First-principles data

formula, symmetry, system, functional, electron affinity (EA) [eV], experiment
Ag2AlBS4(102) surface, I-4, "S termination above Ag2AlBS, from the bulk band edges", HSE06 hybrid DFT, 3.33, -
keatite (SiO2), -, "(101) surface, SiO termination above O, from the bulk band edges", HSE06 hybrid DFT, 2.07, SiO2 (phase not stated): electron affinity 0.9 eV